DFT results

Calculations on Cs2Tm2HfTe6 [C2/m] with r2SCAN+rVV10 shifted to the HSE06 gap yield a refractive index at 589 nm (perpendicular to the ab plane) of 2.69, a refractive index at 589 nm (along a) of 3.44 and a refractive index at 589 nm (along b) of 3.49.
With r2SCAN meta-GGA, we obtain for LaAgAl [P-62m] a field gradient Vzz (La) of 7.28 ×10²¹ V/m², a field gradient's asymmetry (La) of 0.54, a quadrupole coupling size (La) of 36.2 MHz, a highest NQR line (La) of 7.53 MHz, a field gradient Vzz (Al) of 0.77 ×10²¹ V/m² and a field gradient's asymmetry (Al) of 0.27.